First-principles data

compound  space group  theory  result
C₁₂H₁₀CoN₈  P1̄  r2SCAN+rVV10 shifted to the HSE06 gap  long-wavelength limit of the optical refractive index n_∞ 1.93; high-frequency dielectric constant 3.73; refractive index at 589 nm 2.02; static electronic birefringence 0.625; double refraction for 589 nm light 0.739; Abbe number V_d 13
Li₂Pb₂CuB₄O₁₀  C2/c  r2SCAN+U  average Bader volume per Li atom 3.1 Å^3; average Bader volume per Pb atom 24.4 Å^3; average Bader volume per Cu atom 10.4 Å^3; average Bader volume per B atom 1.5 Å^3; average Bader volume per O atom 15.8 Å^3
Sc₆Al₂N  Fm3̄m  r2SCAN meta-GGA  unscreened intraband plasma energy 2.78 eV; energy of the lowest plasmon mode 13.82 eV; plasmonic figure of merit −ε′/ε″ at 633 nm 0.32; solar absorptance α_s (opaque) 47 %; visible light transmittance of a 10 nm film 32 %; avg. Im ε_inter for λ from 800 to 2500 nm 29
SrCrIn5  P4/mmm  r2SCAN meta-GGA  imaginary part of the interband dielectric function at 0.5 eV 48; imaginary part of the interband dielectric function at 0.75 eV 66; imaginary part of the interband dielectric function at 1 eV 60; imaginary part of the interband dielectric function at 1.25 eV 42; imaginary part of the interband dielectric function at 1.5 eV 31; imaginary part of the interband dielectric function at 2 eV 21
ScV2Ga4  I4/mmm  r2SCAN meta-GGA  average Bader volume per Sc atom 11.7 Å^3; average Bader volume per V atom 12.2 Å^3; average Bader volume per Ga atom 18.4 Å^3
NaLi₄TaO₅  C2/m  r2SCAN meta-GGA  computed direct band gap with SOC 4.27 eV
Tl₃SnBr₆  R3̄  r2SCAN+rVV10  minimum tin–bromine bond distance d_min 2.63 Å; minimum thallium–bromine bond distance d_min 3.16 Å
Rb5AuO2Te  P4/mmm  r2SCAN+rVV10  electron effective mass in the ab plane 0.89 m_0; effective electron mass in the c direction 1.5 m_0